Computed values

crystal, space group, theory, result
FePPdSr, P4/nmm, r2SCAN, "electrons per atom (filled shells, Fe 3d) 6.8; band centre from the Fermi level (filled shells, Fe 3d) -2.93 eV; electrons per atom (filled shells, Pd 4d) 9.5; band centre from the Fermi level (filled shells, Pd 4d) -2.28 eV; electrons per atom (filled shells, P 3p) 4.3; band centre from the Fermi level (filled shells, P 3p) -3.95 eV"
rubidium fluorosulfite, P2_1/m, r2SCAN, "electrons per atom (filled shells, F 2p) 5.6; band centre from the valence band top (filled shells, F 2p) -3.82 eV"
C3Ga3Sc2Ti4, C2/c, r2SCAN, "electrons per atom (filled shells, Sc 3d) 1.7; band centre from the Fermi level (filled shells, Sc 3d) -2.29 eV; electrons per atom (filled shells, Ti 3d) 2.8; band centre from the Fermi level (filled shells, Ti 3d) -2.33 eV; electrons per atom (filled shells, Ga 4s) 1.1; band centre from the Fermi level (filled shells, Ga 4s) -6.46 eV"
Mo2O3(PO4)2, Pnma, r2SCAN, "electrons per atom (filled shells, Mo 4d) 3.3; band centre from the valence band top (filled shells, Mo 4d) -4.28 eV; electrons per atom (filled shells, P 3p) 1.0; band centre from the valence band top (filled shells, P 3p) -5.07 eV; electrons per atom (filled shells, O 2p) 4.8; band centre from the valence band top (filled shells, O 2p) -2.70 eV"
Ba4Co4La2O15Sr2, Cc, r²SCAN+U, "electrons per atom (filled shells, Ba 5p) 5.9; band centre from the valence band top (filled shells, Ba 5p) -11.29 eV; electrons per atom (filled shells, La 5d) 1.2; band centre from the valence band top (filled shells, La 5d) -2.67 eV; electrons per atom (filled shells, La 4f) 0.2; band centre from the valence band top (filled shells, La 4f) -1.71 eV"
O5PTe, Pnma, r2SCAN, "electrons per atom (filled shells, O 2p) 4.9; band centre from the Fermi level (filled shells, O 2p) -4.51 eV"
NpO8PaZn2, C2/m, r2SCAN, "electrons per atom (filled shells, Np 6d) 1.6; band centre from the valence band top (filled shells, Np 6d) -3.90 eV; electrons per atom (filled shells, Np 5f) 3.5; band centre from the valence band top (filled shells, Np 5f) -2.37 eV; electrons per atom (filled shells, O 2p) 4.6; band centre from the valence band top (filled shells, O 2p) -2.56 eV"
AuCoNbZn, P4mm, r2SCAN, "electrons per atom (filled shells, Zn 3d) 10; band centre from the Fermi level (filled shells, Zn 3d) -7.48 eV"
AgIn3La2Pt2Y, Amm2, r2SCAN, "electrons per atom (filled shells, In 5p) 2.2; band centre from the Fermi level (filled shells, In 5p) -2.34 eV"
C11H13BrO, P2_1, r²SCAN+rVV10, "electrons per atom (filled shells, Br 4p) 5.0; band centre from the valence band top (filled shells, Br 4p) -2.25 eV"
BF6In3, Cmcm, r²SCAN+rVV10, "electrons per atom (filled shells, F 2p) 5.5; band centre from the valence band top (filled shells, F 2p) -5.53 eV"
potassium hexafluorobismuthate, Ia-3, r2SCAN, "electrons per atom (filled shells, F 2p) 5.6; band centre from the valence band top (filled shells, F 2p) -0.91 eV"
Cs2BeHfTe4, Fddd, r²SCAN+rVV10, "electrons per atom (filled shells, Cs 5p) 6.0; band centre from the valence band top (filled shells, Cs 5p) -8.53 eV; electrons per atom (filled shells, Hf 5d) 2.9; electrons per atom (filled shells, Te 5s) 1.7; band centre from the valence band top (filled shells, Te 5s) -10.37 eV; electrons per atom (filled shells, Te 5p) 4.6"
Ru5SnTi4, P4/mmm, r2SCAN, "electrons per atom (filled shells, Ti 3d) 2.7; band centre from the Fermi level (filled shells, Ti 3d) -2.77 eV; electrons per atom (filled shells, Ru 4d) 7.4; band centre from the Fermi level (filled shells, Ru 4d) -2.99 eV; electrons per atom (filled shells, Sn 5s) 1.2; band centre from the Fermi level (filled shells, Sn 5s) -9.31 eV"
AlLa3MnS7, P6_3, r2SCAN, "electrons per atom (filled shells, S 3p) 4.8; band centre from the valence band top (filled shells, S 3p) -2.46 eV"
IrRuTe6, P-1, r²SCAN+rVV10, "electrons per atom (filled shells, Te 5p) 4.0; band centre from the Fermi level (filled shells, Te 5p) -3.45 eV"